Simulation summary

rev-vdW-DF2 predicts that monoclinic ordered BeBr0.5Cl1.5 (Cm, no. 8) has a mean electron effective mass of 0.41 m_e.
DFT (PBE) gives monoclinic Al4BP5 (Cm, no. 8) (remark: doubtful) a mean electron effective mass of 0.42 m_e.
optB88-vdW gives a sheet of Mo2SSe3 (Cm) (2 layers) a mean electron effective mass of 0.60 m_e.
DFT (PBEsol) predicts that InGaAlN3 (P21) has a mean electron effective mass of 0.18 m_e.